Simulation summary

With HSE06+D3, we obtain for Kr (Fm-3m) a cell volume per atom of 54.5 A^3/atom.
Calculations on Ba₅YC₆ (C2/m) (at 2 GPa) with MACE-MPA-0 (machine-learned potential) yield a cell volume per atom of 23.5 A^3/atom.
With PBEsol, we obtain for HgZn₄Te₅ (R3m) a cell volume per atom of 29.2 A^3/atom.
Calculations on Rb₂Na₃Br₅ (C2/m) (-0.5% uniaxial strain along [001]) with PBEsol yield a cell volume per atom of 31.8 A^3/atom.
With r2SCAN, we obtain for TaMoC₂ (P-6m2) a cell volume per atom of 10.9 A^3/atom.
Calculations on AgPbTeF (P4/nmm) with BEEF-vdW yield a cell volume per atom of 24.0 A^3/atom.
Calculations on Co₃Ni₃Cu (Cm) with r2SCAN yield a cell volume per atom of 10.7 A^3/atom.
Calculations on InScCl₆ (C2) with r²SCAN+D3(BJ) yield a cell volume per atom of 26.1 A^3/atom.
Calculations on Cs₂HI (P4/mbm) (+1% biaxial strain in the (001) plane) with r2SCAN yield a cell volume per atom of 43.8 A^3/atom.
Calculations on SnGe3 (P3m1) with GFN1-xTB (tight binding) yield a cell volume per atom of 26.3 A^3/atom.
Calculations on ScMn₂B₆ (Immm) with PBEsol yield a cell volume per atom of 8.4 A^3/atom.
Calculations on C₁₀H₁₀Au₂Cl₂N₂S₂ (P-1) with HSE06+D3 yield a cell volume per atom of 13.8 A^3/atom.